LuMoB4 (P-62m) was studied in PBE, where its E_f equals -0.40 eV/atom.

ThCuGa (I41md) was studied in r2SCAN, where its E_f equals -0.43 eV/atom.

CaPt (F-43m) was studied in PBE, where its E_f equals -0.24 eV/atom.

LiCN (Pmmn) was studied in r2SCAN, where its E_f equals -0.28 eV/atom. As measured, LiCN (Pnma) has a formation enthalpy of -121 kJ/mol, or -0.418 eV/atom.

TlY2AsSe2 (R-3m) was studied in r2SCAN+rVV10, where its E_f equals -1.65 eV/atom.

Within vdW-DF3-opt2, P4Se5S (Cm) is found to have an E_f of -0.01 eV/atom.

TlMnO2 (C2/m) was studied in r2SCAN+U+rVV10, where its E_f equals -1.46 eV/atom.

Na2Ca3Bi3 (P63/mcm) was studied in PBE, where its E_f equals -0.66 eV/atom.